Simulation summary

Formula	Symmetry	Case	Functional	Remark	Result
tetragonal CdRh₅	#123	-	SOGGA	-	density of states N(E) averaged over approximately EF ± 0.4 eV 1.219 states/eV per atom
BePbS2	Pmc21	-	vdW-DF3-opt1	-	mean atomic volume 22.3 Å³ per atom
orthorhombic AlCd₄	#71	-	SevenNet-l3i5 (machine-learned potential)	doubtful: it relaxed to a cell whose proportions differ from the given one's by over 8%	mean atomic volume 22.0 Å³ per atom
SnSi5	I-4m2	+3% uniaxial strain along [001], other dimensions held	GW (G₀W₀@HSE06)	-	calculated lowest direct band-gap energy E_dir 1.129 eV